Calculated properties

Q: What does HSE06 on r2SCAN geometries give for a Zn atom (bonded to 4 O; 3.83 Å from the defect) at an O vacancy (charge 0; the missing O was bonded to 3 In; nearest metals In at 1.8 Å, In at 2.3 Å, In at 2.3 Å, Ga at 3.6 Å and Zn at 3.6 Å) in amorphous InGaZnO4 of low density (5.53 g/cm³) (remark: such values missed their lab check; a learned potential made the glass)?
A: The C_Q(⁶⁷Zn) is 28.1 MHz.